DFT results

Crystal	Space group	System	Theory	Result
lanthanum diselenide	P21/c, monoclinic	at 300 K	r2SCAN+rVV10	frequency at 50% cumulative lattice thermal conductivity for 100 nm grains 61 cm-1; frequency at 90% cumulative lattice thermal conductivity for 100 nm grains 130 cm-1
YNi5	P6/mmm	-	r2SCAN meta-GGA	S11 + S12 at 0 K 3.29 1/TPa; S13 at 0 K -1.03 1/TPa; S33 at 0 K 3.83 1/TPa